DD-r2SCAN gives the H–O complex (H(i)–O(i)) in alpha-quartz silicon dioxide (total magnetic moment 1 μB for q = 0 and 0 μB for q = -1, metastable configuration at q = -1) (remark: such values missed their lab check) an E_em for electron capture at q = 0 (vertical, if radiative) of 2.80 eV, a vertical photoionisation energy for electron release from charge state -1 of 7.90 eV, a vertical PL energy, valence band hole captured by the defect at q = -1 of 2.68 eV and a vertical photoionization energy for hole emission from charge state 0 of 7.78 eV.
r2SCAN meta-GGA gives substitutional Os on the Hf site (Os(Hf)) in monoclinic hafnium dioxide (total spin moment of 2 μB in the 0 charge state and 1 μB in the -1 charge state) (remark: such energies were too low in their lab check) an E_em for electron capture at q = 0 (vertical, if radiative) of 0.95 eV and a vertical photoionisation energy for electron release from charge state -1 of 2.50 eV.
HISS gives substitutional Zr on the Si site (Zr(Si)) in beta-trisilicon tetranitride (total spin moment of 0 μB in the 0 charge state and 1 μB in the -1 charge state) (remark: such values missed their lab check) an E_em for electron capture at q = 0 (vertical, if radiative) of 0.78 eV, a vertical photoionisation energy for electron release from charge state -1 of 2.51 eV, a vertical PL energy, valence band hole captured by the defect at q = -1 of 4.11 eV and a vertical photoionization energy for hole emission from charge state 0 of 5.84 eV.
HISS gives Pt in an interstitial position (Pt(i)) in gallium(III) nitride (total spin moment of 0 μB in the +4 charge state and 1 μB in the +3 charge state) (remark: one charge is never the lowest (negative U); such values missed their lab check) an E_em for electron capture at q = +4 (vertical, if radiative) of 2.51 eV and a vertical photoionization energy for hole emission from charge state +4 of 1.55 eV.
HSE06 hybrid DFT gives substitutional Ni on the Si site (Ni(Si)) in 4H-carborundum (at the h site of Si, total magnetic moment 2 μ_B for q = 0 and 3 μ_B for q = -1) (remark: such energies were too low in their lab check) an E_em for electron capture at q = 0 (vertical, if radiative) of 2.03 eV, a vertical photoionisation energy for electron release from charge state -1 of 2.57 eV, a vertical PL energy, valence band hole captured by the defect at q = -1 of 0.57 eV and a vertical photoionization energy for hole emission from charge state 0 of 1.12 eV.